Simulation summary

* AgPd2Se3 (P-3m1): r2SCAN rigidity modulus 19.2 GPa, Young's modulus 52.2 GPa, lateral contraction ratio ν 0.36, D_calc 7.52 g/cm^3, K 61.0 GPa, universal anisotropy index A^U 1.5
* Ta4GaC2S (P-6m2): r2SCAN rigidity modulus 113 GPa, Young's modulus 287 GPa, lateral contraction ratio ν 0.27, D_calc 12.7 g/cm^3, K 207 GPa, universal anisotropy index A^U 0.61
* Sr6PdN (C2/m): r²SCAN+rVV10 rigidity modulus 11.8 GPa, Young's modulus 29.6 GPa, lateral contraction ratio ν 0.26, D_calc 3.51 g/cm^3, K 19.6 GPa, universal anisotropy index A^U 0.66
* CaVSi2O6 (C2/c): r²SCAN+U rigidity modulus 64.9 GPa, Young's modulus 164 GPa, lateral contraction ratio ν 0.27, D_calc 3.57 g/cm^3, K 111 GPa, universal anisotropy index A^U 0.79
* Sr2LaSb2 (P-3m1): r²SCAN+rVV10 rigidity modulus 17.0 GPa, Young's modulus 44.4 GPa, lateral contraction ratio ν 0.30, D_calc 4.96 g/cm^3, K 36.9 GPa, universal anisotropy index A^U 2.1
* PdCuAuGa (Pmmm): r2SCAN rigidity modulus 29.5 GPa, Young's modulus 83.3 GPa, lateral contraction ratio ν 0.41, D_calc 12.5 g/cm^3, K 157 GPa, universal anisotropy index A^U 3.1
* La2RhCuZn4 (Amm2): r2SCAN rigidity modulus 25.0 GPa, Young's modulus 67.6 GPa, lateral contraction ratio ν 0.35, D_calc 7.59 g/cm^3, K 72.2 GPa, universal anisotropy index A^U 2.3
* W3MoTe6Se2 (P-6m2): r²SCAN+rVV10 rigidity modulus 33.3 GPa, Young's modulus 79.3 GPa, lateral contraction ratio ν 0.19, D_calc 8.94 g/cm^3, K 35.3 GPa, universal anisotropy index A^U 2.6
* FePS (Pmn21): r2SCAN rigidity modulus 131 GPa, Young's modulus 303 GPa, lateral contraction ratio ν 0.16, D_calc 4.89 g/cm^3, K 143 GPa, universal anisotropy index A^U 0.60 [observed: FePS (arsenopyrite type, P21/c): density 4.84 g/cm³ (298 K, X-ray density)]
* BaSr3Ca4 (Pmn21): r2SCAN rigidity modulus 5.9 GPa, Young's modulus 15.4 GPa, lateral contraction ratio ν 0.31, D_calc 2.29 g/cm^3, K 13.4 GPa, universal anisotropy index A^U 1.0
* BaMg6Si2 (P4/mmm): r2SCAN rigidity modulus 35.5 GPa, Young's modulus 84.8 GPa, lateral contraction ratio ν 0.19, D_calc 2.67 g/cm^3, K 46.1 GPa, universal anisotropy index A^U 0.26
* Sr6MgAl2 (Immm): r2SCAN rigidity modulus 12.7 GPa, Young's modulus 31.3 GPa, lateral contraction ratio ν 0.23, D_calc 2.69 g/cm^3, K 19.3 GPa, universal anisotropy index A^U 0.13
* YNi4Al (Cmmm): r2SCAN rigidity modulus 73.1 GPa, Young's modulus 189 GPa, lateral contraction ratio ν 0.29, D_calc 7.02 g/cm^3, K 151 GPa, universal anisotropy index A^U 0.23
* MnTa2O6 (P42/mnm): r²SCAN+U rigidity modulus 88.8 GPa, Young's modulus 232 GPa, lateral contraction ratio ν 0.30, D_calc 8.00 g/cm^3, K 194 GPa, universal anisotropy index A^U 1.3 [observed: MnTa2O6 (columbite, Pbcn): density 8.02 g/cm³ (X-ray density)]
* Ba5ZnGa2 (I4/mcm): r2SCAN rigidity modulus 8.5 GPa, Young's modulus 22.0 GPa, lateral contraction ratio ν 0.30, D_calc 4.47 g/cm^3, K 18.0 GPa, universal anisotropy index A^U 0.39
* Cr2AsP (Pmmn): r2SCAN rigidity modulus 66.1 GPa, Young's modulus 164 GPa, lateral contraction ratio ν 0.24, D_calc 5.59 g/cm^3, K 105 GPa, universal anisotropy index A^U 1.0
* NbRuIrZn (F-43m): r2SCAN rigidity modulus 114 GPa, Young's modulus 298 GPa, lateral contraction ratio ν 0.30, D_calc 12.8 g/cm^3, K 253 GPa, universal anisotropy index A^U 0.19
* Fe4Al11 (P-1): r2SCAN rigidity modulus 77.0 GPa, Young's modulus 194 GPa, lateral contraction ratio ν 0.26, D_calc 4.25 g/cm^3, K 135 GPa, universal anisotropy index A^U 0.28
* In7AlP8 (F-43m): r²SCAN+rVV10 rigidity modulus 35.4 GPa, Young's modulus 91.5 GPa, lateral contraction ratio ν 0.29, D_calc 4.52 g/cm^3, K 73.0 GPa, universal anisotropy index A^U 0.67
* Zr2AuAl2 (P4/mbm): r2SCAN rigidity modulus 85.4 GPa, Young's modulus 209 GPa, lateral contraction ratio ν 0.23, D_calc 7.66 g/cm^3, K 126 GPa, universal anisotropy index A^U 0.27
* PdSnSe4 (P2/m): r²SCAN+rVV10 rigidity modulus 21.2 GPa, Young's modulus 53.9 GPa, lateral contraction ratio ν 0.27, D_calc 6.48 g/cm^3, K 26.8 GPa, universal anisotropy index A^U 5.4
* Ag2Se2O7 (P-1): r2SCAN rigidity modulus 11.2 GPa, Young's modulus 30.4 GPa, lateral contraction ratio ν 0.36, D_calc 5.13 g/cm^3, K 32.0 GPa, universal anisotropy index A^U 1.9
* NiPdAuIn (Pmmm): r2SCAN rigidity modulus 59.9 GPa, Young's modulus 160 GPa, lateral contraction ratio ν 0.33, D_calc 12.7 g/cm^3, K 159 GPa, universal anisotropy index A^U 0.58
* BaCuAs2O7 (P21/c): r2SCAN rigidity modulus 29.2 GPa, Young's modulus 74.5 GPa, lateral contraction ratio ν 0.28, D_calc 4.79 g/cm^3, K 50.8 GPa, universal anisotropy index A^U 1.5
* CsCuRhF6 (Imma): r2SCAN rigidity modulus 14.1 GPa, Young's modulus 39.0 GPa, lateral contraction ratio ν 0.39, D_calc 4.86 g/cm^3, K 55.5 GPa, universal anisotropy index A^U 11
* Ti5CoRh4 (P4/mmm): r2SCAN rigidity modulus 64.1 GPa, Young's modulus 172 GPa, lateral contraction ratio ν 0.34, D_calc 8.14 g/cm^3, K 185 GPa, universal anisotropy index A^U 0.06
* gamma-MnS: r2SCAN rigidity modulus 17.6 GPa, Young's modulus 48.1 GPa, lateral contraction ratio ν 0.37, D_calc 3.38 g/cm^3, K 59.8 GPa, universal anisotropy index A^U 0.14 [observed: density 3.28 g/cm³ (γ, X-ray density); MnS (Fm-3m): bulk modulus 81 GPa (298 K, isothermal)]
* Ni2SnGe (Pbcm): r2SCAN rigidity modulus 45.6 GPa, Young's modulus 122 GPa, lateral contraction ratio ν 0.34, D_calc 8.44 g/cm^3, K 120 GPa, universal anisotropy index A^U 4.4
* La3CoAg2 (Cmmm): r2SCAN rigidity modulus 17.7 GPa, Young's modulus 47.4 GPa, lateral contraction ratio ν 0.34, D_calc 7.18 g/cm^3, K 46.2 GPa, universal anisotropy index A^U 0.59
* CaLaRu2Si4 (Pm): r2SCAN rigidity modulus 60.5 GPa, Young's modulus 155 GPa, lateral contraction ratio ν 0.28, D_calc 5.51 g/cm^3, K 120 GPa, universal anisotropy index A^U 0.46
* Rh2BiSb (P21/c): r2SCAN rigidity modulus 47.4 GPa, Young's modulus 127 GPa, lateral contraction ratio ν 0.34, D_calc 11.1 g/cm^3, K 132 GPa, universal anisotropy index A^U 0.65
* NbPd5Ag2 (I4/mmm): r2SCAN rigidity modulus 60.1 GPa, Young's modulus 160 GPa, lateral contraction ratio ν 0.34, D_calc 11.1 g/cm^3, K 163 GPa, universal anisotropy index A^U 0.40